α-cristobalite SiO2(101) with 4.9 single silanols per nm², reaction B-O-H* + Ti(OMe)4 → B-O-Ti(OMe)3* + MeOH (next cycle's ligand exchange; following O-H* + BCl3 → O-BCl2* + HCl and then O-BCl2* + H2O → O-BCl(OH)* + HCl and then O-BCl(OH)* + H2O → O-B(OH)2* + HCl; the grafted B is bonded to one O of the surface), 1.63 nm² cell
functional: transition-state theory on r²SCAN+rVV10
remark: this method missed its lab check on barriers; the products lie above the transition state
log10 of the rate constant (s⁻¹) for reaction from the adsorbed state at 100 °C: 8.0
log10 of the rate constant (s⁻¹) for reaction from the adsorbed state at 200 °C: 8.9
log10 of the rate constant (s⁻¹) for reaction from the adsorbed state at 300 °C: 9.5
log10 of the rate constant (s⁻¹) for reaction from the adsorbed state at 400 °C: 10.0

bare RuO2(110), ordered monolayer of the sulfonic acid C4H10O3S (R-SO3H → RSO3* + H*, R = butyl, H* on a surface anion), 2.55 molecules per nm², 1 per cell
functional: BEEF-vdW on rev-vdW-DF2 geometries
remark: not checked against measurements; r2SCAN+rVV10's magnetism here may be an artefact
substrate workfunction (WF) before SAM deposition: 5.78 eV

adsorbed PFO on Rh(100)
functional: rev-vdW-DF2
total net Bader charge summed over the adsorbate atoms: -0.26 e
work function shift on adsorption at 1 adsorbate per 1.16 nm²: 0.20 eV
highest harmonic vibrational frequency of the adsorbate: 835 cm^-1

HfSiO4 (I41/amd), Ba on Si's site
functional: r2SCAN
remark: the spin is unsure
local magnetic moment on the Ba atom in charge state +3, within its PAW sphere: 0.00 μ_B
local magnetic moment on the Ba atom in charge state +2, within its PAW sphere: 0.05 μ_B
local magnetic moment on the Ba atom in charge state +1, within its PAW sphere: 0.06 μ_B

SiO<sub>2</sub>/Al<sub>0.25</sub>Ga<sub>0.75</sub>N (polar faces), Ga dangling bond (backed by three N) (charge +1; 0.7 Å into the Al0.25Ga0.75N from the interface at the metal face (0001) of Al0.25Ga0.75N; nearest its centre are Ga at 0.0 Å, N at 1.9 Å and N at 1.9 Å) in a stack
functional: PBEsol on HSE06 geometries
remark: atoms' shifts narrowly missed their lab check; one small model of the interface
defect-induced Ga 2p core-level binding-energy shift without final-state effects, for an individual atom 3.3 Å from the defect centre: 0.45 eV
defect-induced Si 2p core-level binding-energy shift without final-state effects, for an individual atom 3.3 Å from the defect centre: 0.88 eV
defect-induced Ga 2p core-level binding energy shift (initial-state approximation, single atom at 3.4 Å from the defect centre, lower-valued of 2 groups there): 0.32 eV
defect-induced Ga 2p XPS binding energy shift in the initial-state approximation for the one atom of the higher-valued of 2 types located 3.4 Å from the center of the defect: 0.46 eV
defect-induced O 1s core-level binding-energy shift without final-state effects, for an individual atom 3.6 Å from the defect centre: 0.59 eV

Si(111), with one H on each top Si atom, then modified (H replaced by I: 5.2 per nm²), recoil ejection of SiI from the surface, kick along the outward normal to the group SiI as a whole, which has 3 Si-Si bonds to the surface and whose Si lies 2.45 Å below the highest atom, 1.15 nm² cell at 0 K
functional: r²SCAN molecular dynamics
remark: not checked against measurements
outward E<sub>kin</sub> of Si after escape (estimate for 29.17 eV recoil): 1.51 eV
outward E<sub>kin</sub> of SiI after escape (estimate for 32.55 eV recoil): 23.30 eV

a-In–Ga–Zn–O with cation ratio In:Ga:Zn = 1:4:1, In atom (bonded to 6 O; 3.41 Å from the defect) at an O vacancy holding one H (charge +1; as H on metal; the missing O was bonded to 1 In and 2 Ga; nearest metals Ga at 2.0 Å, In at 2.1 Å, Ga at 2.2 Å, Ga at 3.1 Å and In at 3.6 Å)
functional: LAK on r²SCAN geometries
remark: such values missed their lab check, which had only other elements; a learned potential made the glass
¹¹⁵In quadrupolar coupling constant C_Q: -113 MHz

a Si dangling bond (backed by two O and one Si) near the interface of SiO2 on Si(111), 1.4 Å into the amorphous SiO2 from interface 1, total charge 0, reaction: Si-H + HF → Si-F + H2
functional: r²SCAN+rVV10
remark: one path at one site in one model; the products have a lower arrangement; not checked against measurements
barrier height for the reverse reaction: 1.96 eV
energy of reaction (final minus initial state): -0.98 eV

bare amorphous Al2O3, surface Al atom (bonded to 3 O, and to N of the adsorbate; 0.1 Å below the adsorbate-free surface's top heavy atom) beside intact adsorbed SiMe3(NMe2), coverage 0.90 per nm²
functional: r²SCAN ΔSCF on r²SCAN+rVV10 geometries
remark: its lab check passed, but had no case like this; one small patch, and a learned potential made the glass; at best metastable, as a reacted form is lower
binding energy offset of the aluminum 2p3/2 photoemission peak from the substrate's own peak: -1.00 eV
Al 2p3/2 core-level shift excluding final-state screening, relative to the same line of the substrate: -1.12 eV
final-state contribution to the Al 2p3/2 core-level shift relative to the substrate peak: 0.12 eV

gas-phase reaction cyclo[CH2CH2CHCHCHCHCHCH] → cyclo[CCCH2CH2CHCHCHCH] + H2
functional: RPBE//PBE0-D3(BJ)
remark: not checked against measurements
ΔH_298K of reaction: 113.7 kJ/mol

β-Ga2O3 (C2/m), Se on O's site, on the O site with 3 Ga neighbours at a mean 1.91 Å, net spin 1 μB at charge +1 and 0 μB at charge 0
functional: HSE06
remark: one charge is never the lowest (negative U); the host also self-traps holes; from an extrapolated curve; such barriers missed their lab check, and real ones can be far lower
classical hole capture barrier at charge 0 from the configuration coordinate diagram: 0.09 eV

wurtzite ZnO (P63mc), Se on O's site, net spin 1 μB at charge +1 and 0 μB at charge 0
functional: HISS
remark: such values missed their lab check
reorganization energy in charge state +1, from the optimized geometry of charge state 0: 0.65 eV
Huang–Rhys factor S for relaxation in charge state +1 from the geometry of charge state 0: 22
effective mode energy in charge state +1, one-dimensional +1/0 configuration coordinate: 24 meV
reorganization energy in charge state 0, from the optimized geometry of charge state +1: 0.77 eV
Huang–Rhys factor S for relaxation in charge state 0 from the geometry of charge state +1: 22
effective mode energy in charge state 0, one-dimensional +1/0 configuration coordinate: 29 meV

a free-standing (001) film of 6 cation layers cut from monoclinic (P21/c) HfO2, 2×1 cell, bare, doped with 1 Ce for Hf per 53 Å² cell, dopants in the middle layers
functional: one-shot HSE06 on r²SCAN+rVV10 orbitals and geometries
remark: not checked against measurements
E<sub>sol</sub> per Ce (fluorite CeO<sub>2</sub> → monoclinic HfO<sub>2</sub>): 0.733 eV per Ce

Ta2N (P-31m), dissolved Zn, rich limits set by the pure elements or spontaneous vacancies, ignoring other compounds
functional: r2SCAN
remark: not checked against measurements
equilibrium E<sub>a</sub> for interstitial diffusion from the ground-state site, Ta-rich: 4.72 eV
equilibrium E<sub>a</sub> for interstitial diffusion from the ground-state site, N-rich: 6.26 eV

Ga-substituted polar orthorhombic Hf<sub>0.5</sub>Zr<sub>0.5</sub>O<sub>2</sub> with Ga on 12.5% of cation sites and 3.12% of the O sites vacant to compensate it, (001) film, -2% biaxial strain, Hf<sub>14</sub>Zr<sub>14</sub>Ga<sub>4</sub>O<sub>62</sub> SQS cell, homogeneous polarization switching via the tetragonal phase
functional: r2SCAN
remark: not checked against measurements; the tetragonal structure is distorted
transition-state energy for polarization switching, relative to the initial polar state: 99.7 meV per formula unit
ΔE(reversed − initial), same dopant site occupancy: 74.1 meV per formula unit
½ΔP on switching, c-axis component: 44.2 μC/cm²

N_O near the a-HfO<sub>2</sub>/a-In<sub>3</sub>GaZn<sub>2</sub>O<sub>8</sub> interface, d = 2.6 Å from interface 1 into a-In<sub>3</sub>GaZn<sub>2</sub>O<sub>8</sub>, first shell 3 In / 1 Zn
functional: TASK
remark: one site in one model; includes a wider rearrangement of the stack; the same calculation in HSE06 missed its lab check
U_eff (q = +1): -0.58 eV
U_eff (q = 0): 0.26 eV

amorphous In-Ga-Zn oxide (In:Ga:Zn = 2:1:1), In atom (bonded to 6 O; 3.63 Å from the defect) at interstitial H (charge -1; as a hydroxyl; nearest metals Ga at 2.4 Å, In at 2.5 Å, Ga at 2.7 Å, Zn at 2.7 Å and In at 2.7 Å)
functional: r2SCAN
remark: such values missed their lab check, which had only other elements; a learned potential made the glass; metals trap two of the electrons, and in HSE06 such forms are almost never as stable as charge +1; includes a lasting rearrangement of the glass
¹¹⁵In quadrupolar coupling constant C_Q: 43 MHz
quadrupolar asymmetry parameter η<sub>Q</sub>: 0.85

ring opening of adsorbed cyclo[CCCHCHCHCH] to CCHCHCHCHC* on Pt(111)
functional: RPBE//rev-vdW-DF2
forward activation barrier from the adsorbed reactant: 1.39 eV

amorphous In-Zn-O with In:Zn = 1:3, Zn atom (with a share of the trapped electrons; neighbours O at 1.94, 2.02 and 2.04 Å; nearest metal Zn at 2.69 Å; 1.44 Å from the defect) at an O vacancy with one H 3.0 Å away (charge -1; as H on metal; the missing O was bonded to 1 In and 3 Zn; the metals nearest to the vacant site are Zn at 1.4 Å, Zn at 1.5 Å, In at 2.1 Å, Zn at 2.5 Å and Zn at 3.2 Å)
functional: r2SCAN
remark: a learned potential made the glass; it may ionize in a larger cell; metals trap two of the electrons, and in HSE06 such forms are almost never as stable as charge +1
change in s-orbital occupation in the atomic sphere relative to the same atom in the defect-free structure: 0.05

WSi<sub>2</sub> (I4/mmm), C bound to the W vacancy, nearest neighbors of C: 5 Si
functional: RPBE on rescaled r²SCAN geometries
remark: not checked against measurements
E<sub>b</sub> of interstitial C to the vacancy (no ZPE, E<sub>b</sub> > 0 for attraction): 1.63 eV
trapping energy of interstitial carbon at the vacancy (positive if trapping is favourable, including r2SCAN zero-point energy): 1.64 eV

the reaction Ir(EtCp)(cod)* → Ir(cyclo[C(CHCH3)CHCHCHCH])(cod)* + H* on Ir(211), cod: 1,5-cyclooctadiene
functional: RPBE//rev-vdW-DF2
remark: this method puts whole depositions too far uphill; an adsorbate's ring lies on the surface, and has nearly left its metal
reaction energy with each species adsorbed separately: -1.41 eV

amorphous In-Zn-O with In:Zn = 5:1, O atom (bonded to 3 In at 2.06 to 2.15 Å), no defects, quench #3
functional: r2SCAN
remark: such values missed their lab check; a learned potential made the glass
nuclear quadrupole coupling constant C_Q of ¹⁷O: 5.13 MHz
quadrupolar asymmetry parameter η<sub>Q</sub>: 0.35

CH<sub>3</sub>/NbSi<sub>2</sub>(10-12) (Si-terminated, Si precoverage 15.6 nm⁻²), lateral cell area: 1.53 nm²
functional: optB88-vdW//rev-vdW-DF2
remark: the same calculation in rev-vdW-DF2 missed its lab check on clean surfaces; the surface itself rearranges; the layer rearranges into a lower form than its reference; an adsorbed state may be short-lived; the layer has a lower arrangement that the search missed; the layer is metastable
binding energy to the surface (negative if bound): -2.83 eV
adsorption energy penalty vs. the clean surface (positive = weaker binding): -0.35 eV

reaction [Hf(C<sub>2</sub>O<sub>4</sub>)(H<sub>2</sub>O)<sub>6</sub>]²⁺ ⇌ [Hf(C<sub>2</sub>O<sub>4</sub>)(OH)(H<sub>2</sub>O)<sub>4</sub>]⁺ + H<sub>2</sub>O + H⁺ in aqueous solution, ligand, in any protonation state: oxalate
functional: ωB97M-V/C-PCM//B3LYP-D4 with no outer waters and a literature proton hydration energy
remark: the same calculation in ωB97M-V/SMD missed its lab check
acid dissociation exponent at 25 °C: -11.0